the reaction HCHO* → HCO* + H* on Pt(111) / RPBE//rev-vdW-DF2 / saddle-point energy with respect to the gaseous reactant: 0.25 eV
GaP (space group F-43m), in tension along [111], other stresses relaxed / r²SCAN / frequency of the softest non-translational phonon mode in a small supercell under 15% tensile strain (negative values denote imaginary modes): 2.40 THz
gaseous HfF3, name: hafnium trifluoride / ωB97M-V//ωB97X-D3(BJ) (remark: not checked against measurements) / vertical ionization energy: 8.34 eV / adiabatic IP: 7.99 eV / EA_vert: 1.23 eV / electron affinity (adiabatic): 1.24 eV / vertical detachment energy of the anion: 1.33 eV
a-InGaZnO (In:Ga:Zn = 1:4:1), Ga atom (bonded to 5 O; 3.64 Å from the defect) at interstitial H (charge -1; as H on metal; nearest metals Zn at 1.6 Å, Ga at 1.8 Å, Ga at 2.7 Å, Ga at 3.4 Å and Ga at 3.4 Å) / r²SCAN (remark: such values missed their lab check; a learned potential made the glass; usually not the lowest form at this charge) / ⁷¹Ga quadrupole coupling C_Q (eQV_zz/h): 15.4 MHz / η (EFG): 0.48
AlCl3I adsorbed on an aluminum-terminated γ-TiAl(110) slab / optB88-vdW//rev-vdW-DF2 (remark: the same calculation in rev-vdW-DF2 missed its lab check; some starts fell apart, so it may be short-lived) / formation energy relative to Al(s), HCl(g), HI(g) and H2(g): -6.27 eV
fragmentation of a free ReS molecule into Re⁺ + S⁻ by inelastic electron scattering / PBE0-D3(BJ)//ωB97X-D3(BJ) (remark: not checked against measurements; a ground state's spin is unsure) / thermodynamic threshold energy at 0 K: 9.55 eV
gaseous WEtCl5, name: pentachloro(ethyl)tungsten / binary-encounter-Bethe (BEB) theory on Hartree-Fock orbitals with an ωB97M-V threshold (remark: not checked against measurements; Hartree-Fock's electronic state may differ from DFT's) / total ionization cross section at an incident electron energy of 10 eV: 0.00455 Å² / total ionization cross section at an incident electron energy of 12 eV: 0.294 Å² / total ionization cross section at an incident electron energy of 15 eV: 2.33 Å² / total ionization cross section at an incident electron energy of 20 eV: 8.01 Å² / total ionization cross section at an incident electron energy of 30 eV: 16.0 Å² / total ionization cross section at an incident electron energy of 50 eV: 22.7 Å²
amorphous In-Ga-Zn oxide (In:Ga:Zn = 1:3:2), Ga atom (bonded to 4 O; 3.48 Å from the defect) at interstitial H (charge +1; as a hydroxyl; nearest metals Ga at 2.3 Å, Zn at 2.4 Å, Zn at 2.7 Å, Zn at 2.7 Å and Ga at 3.2 Å) / r²SCAN (remark: such values missed their lab check; a learned potential made the glass; the sign means little, as η is near 1) / ⁷¹Ga quadrupole coupling C_Q (eQV_zz/h): -20.3 MHz / η (EFG): 0.95